crystal & symmetry & system & method & result \\
\hline
fluorite-type scandium dihydride & Fm-3m & under biaxial strain of +3% in the (001) plane & PET-OMAD-S (machine-learned potential) & energy relative to the unstrained structure 7.755 meV per atom; average in-plane stress (tensile positive) 4.601 GPa \\
CrWB8 & C2/m & +2.4% biaxial strain parallel to (010), zero out-of-plane strain & PET-OMat-S (machine-learned potential) & energy relative to the unstrained structure 21.65 meV per atom; average in-plane stress (tensile positive) 16.94 GPa \\
SnZn2GeO6 & R3 & under biaxial strain of +0.75% in the (10-10) plane & MACE-MPA-0+D3(BJ) (machine-learned potential) & energy relative to the unstrained structure 1.171 meV per atom; average in-plane stress (tensile positive) 2.340 GPa \\
AlCuCoW & P4mm & under uniaxial strain of -1% in the [100] direction & MACE-MPA-0 (machine-learned potential) & energy relative to the unstrained structure 0.700 meV per atom; stress along the uniaxial loading direction (positive for tension) -1.750 GPa \\
VInLi4O6 & Cm & under biaxial strain of -0.5% in the (001) plane & PBE & energy relative to the unstrained structure 0.173 meV per atom; average in-plane stress (tensile positive) -0.444 GPa \\
ZnHgSe2 & R3m & under biaxial strain of -1% in the (0001) plane & PET-OMat-S (machine-learned potential) & energy relative to the unstrained structure 1.504 meV per atom; average in-plane stress (tensile positive) -0.893 GPa \\
ZnCdO2 & P3m1 & under biaxial strain of -1.2% in the (0001) plane & PBE & energy relative to the unstrained structure 2.261 meV per atom; average in-plane stress (tensile positive) -1.909 GPa \\
Ga3In2AsN4 & P1 & +2.4% [001] uniaxial strain, lateral dimensions fixed & PET-MAD-S 1.6 (machine-learned potential) & energy relative to the unstrained structure 6.259 meV per atom; stress along the uniaxial loading direction (positive for tension) 5.555 GPa \\
WMo2S6 & Cm & +1.5% uniaxial strain along [010] & optB88-vdW & energy relative to the unstrained structure 2.531 meV per atom; stress along the uniaxial loading direction (positive for tension) 2.892 GPa \\
TaNaN2 & R-3m & +4.5% biaxial strain parallel to (0001), zero out-of-plane strain & PET-OMat-S+D3(BJ) (machine-learned potential) & energy relative to the unstrained structure 68.71 meV per atom; average in-plane stress (tensile positive) 18.83 GPa \\
AlGaPSb & R3m & under biaxial strain of -3% in the (10-10) plane & PBEsol & energy relative to the unstrained structure 19.37 meV per atom; average in-plane stress (tensile positive) -4.343 GPa \\
Sn2GeSi & P-4m2 & under biaxial strain of -0.5% in the (001) plane & PBE+D3 & energy relative to the unstrained structure 0.382 meV per atom; average in-plane stress (tensile positive) -0.441 GPa \\